Simulation summary

Within SevenNet-l3i5 (machine-learned potential), a neutral Ta monovacancy (6-fold site) in Ti3Ta3C4Si2 [P-3m1] (pure-element reservoirs, 48-atom supercell) is found to have a formation energy of 4.75 eV.
Within DFT-PBEsol, the (100) face of SrRh2Ga2 [I4/mmm] (slab thickness = 6.5 Å) is found to have a density of states within about 0.2 eV of the Fermi level of 0.379 states/eV per atom.
Within DFT-HSE06, the (010) face of aluminum oxide [C2/c] (slab thickness = 5.7 Å) is found to have a mean distance to the nearest neighbour of 1.749 Å, a distance between the film's outermost nuclei of 4.456 Å and a shortest distance between two atoms of 1.699 Å.
A neutral Cu monovacancy in Ag2CuAl [P2/m] (periodic cell with 32 atoms) was studied in r2SCAN+SOC, where its density of states within about 0.4 eV of the Fermi level equals 0.269 states/eV per atom.
Within DFT-HSE06, a neutral Ge-on-P antisite (site 2 of 3) in CuGe2P3 [Cc] (36-atom cell) is found to have a theoretical widest gap near the Fermi level of 0.596 eV and a theoretical gap between filled and empty levels of 0.000 eV. Experiment gives undoped CuGe2P3 (phase not stated) a band gap of 0.9 eV (298 K).
Sr8Ir4CoPt3 [R3m] was studied in DFT-r2SCAN, where its density of states within about 0.4 eV of the Fermi level equals 0.586 states/eV per atom, its spin polarisation near the Fermi level equals -11.33 % and its largest spin moment on one atom equals 1.759 μB.
The (101) face of CaNi4Si2 [I4/mcm] (slab thickness = 5.1 Å) was studied in DFT-PBEsol (remark: doubtful: the cells may differ in a second way, such as a distortion that only some of them made, so their differences needn't come from the stated change), where its density of states within about 0.2 eV of the Fermi level equals 0.649 states/eV per atom.
Within DFT-r2SCAN, the (101) face of Ti2WGe2 [P4/mbm] (slab thickness = 12.3 Å) is found to have a surface energy of 2.21 J/m2.